Simulation summary

Q: What does r2SCAN+rVV10 give for HgP2 (R3m)?
A: The B_0 is 34 GPa.

Task: estimate the r2SCAN+U result for Sr2MnMoO6 (I4/m).
Answer: B_0 155 GPa

Task: estimate the r2SCAN+U result for MnSnTeO6 (P-31c).
Answer: B_0 127 GPa

Q: What does r²SCAN give for davanite (K2TiSi6O15)?
A: The B_0 is 72 GPa.